Calculated properties

ωB97M-V/C-PCM//B3LYP-D4 gives the aqueous cleavage of the Si-H bond of SiH(SiH3)2-H (a cluster model of silicon) by HF (3 further explicit waters, etchant at 1 mol/L, associative path) (remark: this method missed its lab check; in ωB97M-V/SMD it lies below a neighboring minimum, so is no barrier from that side) a G(TS2) − G(separated reactants) for the Si–H bond-breaking and H-transfer step at 25 °C of 91.9 kJ mol⁻¹.